compound  case  functional  remark  result
AlN(10-10) with one NH2 adsorbed at each top-layer Al site and one H at each top-layer N site  Br atom (no bond to the surface; accepting 4 H bonds from N) of reacted HBr (split into Br (with no bond to the surface) and H (on N)), areal coverage of 1.08 per square nanometer  PBEsol ΔSCF on r2SCAN+rVV10 geometries  not checked against measurements; other products may be lower  core-level Br 3d5/2 binding-energy shift (relative to Br bonded to H in gaseous HBr) -5.54 eV
α-cristobalite SiO2(101) with OSiMe3 and OH coverages of 2.4 and 2.4 nm⁻²  Br atom (bonded to Ti; one of 4 alike) of intact adsorbed TiBr4, areal coverage of 0.61 per square nanometer  r2SCAN ΔSCF on r2SCAN+rVV10 geometries  not checked against measurements; one of several forms of this termination  core-level Br 3d5/2 binding-energy shift (relative to Br bonded to Ti in gaseous TiBr4) -1.93 eV; initial-state part of the Br 3d5/2 shift (relative to Br bonded to Ti in gaseous TiBr4) -1.03 eV; final-state (screening) part of the Br 3d5/2 shift (relative to Br bonded to Ti in gaseous TiBr4) -0.90 eV
bare Ge(100) slab with p(2×2) dimer buckling  Br atom (bonded to Ge of the surface; one of 2 alike) of reacted Br2 (split into 2 × Br (on Ge)), areal coverage of 0.78 per square nanometer  HSE06 ΔSCF on r2SCAN+rVV10 geometries  not checked against measurements; other products may be lower  core-level Br 3d5/2 binding-energy shift (relative to Br bonded to Br in gaseous Br2) -4.11 eV
amorphous HfO2 with 6.7 OH per nm²  Br atom (bonded to Si, and to Hf of the surface) of intact adsorbed SiBr4, coverage 0.84 per nm²  r2SCAN ΔSCF on r2SCAN+rVV10 geometries  not checked against measurements; one small patch, and a learned potential made the glass; at best metastable, as a reacted form is lower  core-level Br 3d5/2 binding-energy shift (relative to Br bonded to Si in gaseous SiBr4) -3.36 eV; initial-state part of the Br 3d5/2 shift (relative to Br bonded to Si in gaseous SiBr4) -2.03 eV; final-state (screening) part of the Br 3d5/2 shift (relative to Br bonded to Si in gaseous SiBr4) -1.33 eV
clean (0001) surface of cobalt  Br atom (bonded to Hf, and to 3 Co of the surface; one of 2 alike) of intact adsorbed HfBr4, areal coverage of 1.19 per square nanometer  r2SCAN ΔSCF on r2SCAN+rVV10 geometries  not checked against measurements  core-level Br 3d5/2 binding-energy shift (relative to Br bonded to Hf in gaseous HfBr4, after adding the adsorbate-free surface's work function) -1.74 eV; initial-state part of the Br 3d5/2 shift (relative to Br bonded to Hf in gaseous HfBr4, after adding the adsorbate-free surface's work function) 0.83 eV; final-state (screening) part of the Br 3d5/2 shift (relative to Br bonded to Hf in gaseous HfBr4, after adding the adsorbate-free surface's work function) -2.57 eV